DFT results

With MACE-MPA-0+D3(BJ) (machine-learned potential), we obtain for ordered InSe$_{0.5}$S$_{0.5}$ (P$\bar{3}$m1) a lowest optical phonon at the zone centre (negative if imaginary) of 20.49 cm⁻¹. Calculations on Mg2STe (P3m1) with PBE yield a lowest optical phonon at the zone centre (negative if imaginary) of 63.19 cm⁻¹. With SevenNet-0 (machine-learned potential), we obtain for ordered Mg$_{0.5}$Zn$_{0.5}$Se (P3m1) a lowest optical phonon at the zone centre (negative if imaginary) of 58.11 cm⁻¹. Calculations on a sheet of SnSe2 with CHGNet 0.3.0 (machine-learned potential) yield a lowest optical phonon at the zone centre (negative if imaginary) of -36.07 cm⁻¹. With PBEsol, we obtain for rock-salt SnS (Fm-3m) (+1% biaxial strain in the (001) plane) a lowest optical phonon at the zone centre (negative if imaginary) of -29.67 cm⁻¹. Calculations on 2H-AgGaO2 (P63/mmc) (-3.6% biaxial strain in the (0001) plane) with PET-MAD-S 1.6+D3(BJ) (machine-learned potential) yield a lowest optical phonon at the zone centre (negative if imaginary) of 30.13 cm⁻¹. With PBEsol, we obtain for B2 CuPd (biaxially strained by +1% in the (001) plane) a lowest optical phonon at the zone centre (negative if imaginary) of 216.9 cm⁻¹. Calculations on 2H-WSSe (biaxially strained by +1% in the (0001) plane) with r2SCAN+D3(BJ) yield a lowest optical phonon at the zone centre (negative if imaginary) of 23.98 cm⁻¹. With PBE, we obtain for BiSeCl (Pnma) a lowest optical phonon at the zone centre (negative if imaginary) of 17.05 cm⁻¹, a mean electronic relative permittivity of 6.105 and a long-wavelength refractive index (mean over directions) of 2.471. Calculations on ordered Sn$_{0.2}$Si$_{0.8}$C (P3m1) with GFN1-xTB (tight binding) yield a lowest optical phonon at the zone centre (negative if imaginary) of 87.95 cm⁻¹. With PBE, we obtain for Sr$_2$H$_3$I (P$\bar{3}$m1) (+2% uniaxial strain parallel to [1$\bar{1}$00]) a lowest optical phonon at the zone centre (negative if imaginary) of 64.61 cm⁻¹, a mean electronic relative permittivity of 4.524 and a long-wavelength refractive index (mean over directions) of 2.127. With SevenNet-0+D3(BJ) (machine-learned potential), we obtain for ordered Ba$_{0.5}$Sr$_{0.5}$ZrO$_3$ (Fm$\bar{3}$m) a lowest optical phonon at the zone centre (negative if imaginary) of -140.0 cm⁻¹. Calculations on InB$_4$Sb$_5$ (Cm) with SevenNet-l3i5 (machine-learned potential) yield a lowest optical phonon at the zone centre (negative if imaginary) of 41.78 cm⁻¹. With PBEsol, we obtain for cubic SrTiO3 (Pm-3m) a lowest optical phonon at the zone centre (negative if imaginary) of -58.85 cm⁻¹. Calculations on cubic perovskite SnHfO$_3$ (under 3 GPa) with PBEsol yield a lowest optical phonon at the zone centre (negative if imaginary) of -176.3 cm⁻¹, a mean electronic relative permittivity of 7.564, a long-wavelength refractive index (mean over directions) of 2.750 and a birefringence (extraordinary less ordinary index) of 0.000. With SevenNet-l3i5 (machine-learned potential), we obtain for α-CuInSe$_2$ (under 0.5 GPa) a lowest optical phonon at the zone centre (negative if imaginary) of 52.88 cm⁻¹. With r2SCAN+D3(BJ), we obtain for CuAu-ordered Al$_{0.5}$Ga$_{0.5}$N (P$\bar{4}$m2) (biaxially strained by -1% in the (001) plane) a lowest optical phonon at the zone centre (negative if imaginary) of 261.3 cm⁻¹. Calculations on Ba$_2$ZrSnO$_6$ (P4/mmm) with PBEsol yield a lowest optical phonon at the zone centre (negative if imaginary) of 82.38 cm⁻¹, a mean electronic relative permittivity of 4.700, a long-wavelength refractive index (mean over directions) of 2.168 and a birefringence (extraordinary less ordinary index) of -0.006. Calculations on Ti$_5$SiN$_8$ (I$\bar{4}$) with GFN1-xTB (tight binding) yield a lowest optical phonon at the zone centre (negative if imaginary) of 63.33 cm⁻¹. With LDA, we obtain for AlH$_3$ (R$\bar{3}$c) (-1% uniaxial strain parallel to [0001]) a lowest optical phonon at the zone centre (negative if imaginary) of 274.5 cm⁻¹. Calculations on SrH2 (Fm-3m) with PET-OMat-S (machine-learned potential) yield a lowest optical phonon at the zone centre (negative if imaginary) of 608.7 cm⁻¹. With GFN1-xTB (tight binding), we obtain for TiS$_2$ (P$\bar{3}$m1) (under biaxial strain of +3% in the (0001) plane, other dimensions fixed) (remark: doubtful: it relaxed to a cell whose proportions differ from the given one's by over 8%) a lowest optical phonon at the zone centre (negative if imaginary) of 204.4 cm⁻¹. With MACE-MPA-0+D3(BJ) (machine-learned potential), we obtain for PbSiCl6 (P312) a lowest optical phonon at the zone centre (negative if imaginary) of -38.81 cm⁻¹. With PBE, we obtain for TiGaAl2Sb4 (P-4m2) a lowest optical phonon at the zone centre (negative if imaginary) of 34.09 cm⁻¹.